{"formula": "hexagonal In3PAs2", "sg": "P63mc", "xc": "PET-MAD-S 1.6 (machine-learned potential)", "elastic stiffness coefficient c44 [GPa]": 22.82, "Hill-averaged Poisson ratio": 0.299, "empirically predicted hardness HV [GPa]": 4.126, "longitudinal acoustic velocity (polycrystalline average) [km s⁻¹]": 4.247, "vt (polycrystal) [km s⁻¹]": 2.273, "θD from the mean sound velocity [K]": 250.4}
{"formula": "trigonal CdHgSeTe", "sg": "P3m1", "xc": "Stillinger-Weber (force field)", "elastic stiffness coefficient c44 [GPa]": 17.81, "Hill-averaged Poisson ratio": 0.315, "longitudinal acoustic velocity (polycrystalline average) [km s⁻¹]": 3.234, "vt (polycrystal) [km s⁻¹]": 1.680, "θD from the mean sound velocity [K]": 178.5}
{"formula": "trigonal TiSi2C3", "sg": "P3m1", "xc": "PET-OMAD-S (machine-learned potential)", "elastic stiffness coefficient c44 [GPa]": 43.72, "Hill-averaged Poisson ratio": 0.302}
{"formula": "cubic CaCuAgIn", "sg": "F-43m", "xc": "HSE06 hybrid DFT", "elastic stiffness coefficient c44 [GPa]": 13.75, "Hill-averaged Poisson ratio": 0.383, "longitudinal acoustic velocity (polycrystalline average) [km s⁻¹]": 3.408, "vt (polycrystal) [km s⁻¹]": 1.485, "θD from the mean sound velocity [K]": 182.1}
{"formula": "trigonal InAl2P2Sb", "sg": "P3m1", "xc": "PET-OMAD-S (machine-learned potential)", "elastic stiffness coefficient c44 [GPa]": 25.99, "Hill-averaged Poisson ratio": 0.316, "empirically predicted hardness HV [GPa]": 4.079, "longitudinal acoustic velocity (polycrystalline average) [km s⁻¹]": 5.004, "vt (polycrystal) [km s⁻¹]": 2.598, "θD from the mean sound velocity [K]": 298.6}
{"formula": "rhombohedral LiCdSeCl", "sg": "R3m", "xc": "PET-OMAD-S (machine-learned potential)", "elastic stiffness coefficient c44 [GPa]": 5.28, "Hill-averaged Poisson ratio": 0.379, "longitudinal acoustic velocity (polycrystalline average) [km s⁻¹]": 3.242, "vt (polycrystal) [km s⁻¹]": 1.429, "θD from the mean sound velocity [K]": 163.4}
{"formula": "LaZn2Sb", "sg": "P4/mmm", "xc": "MACE-MPA-0 (machine-learned potential)", "elastic stiffness coefficient c44 [GPa]": 26.91, "Hill-averaged Poisson ratio": 0.278, "longitudinal acoustic velocity (polycrystalline average) [km s⁻¹]": 3.493, "vt (polycrystal) [km s⁻¹]": 1.937, "θD from the mean sound velocity [K]": 222.5}
{"formula": "rhombohedral PtCoO2", "sg": "R-3m", "xc": "PET-OMAD-S (machine-learned potential)", "elastic stiffness coefficient c44 [GPa]": 72.33, "Hill-averaged Poisson ratio": 0.323, "longitudinal acoustic velocity (polycrystalline average) [km s⁻¹]": 5.797, "vt (polycrystal) [km s⁻¹]": 2.966, "θD from the mean sound velocity [K]": 458.1}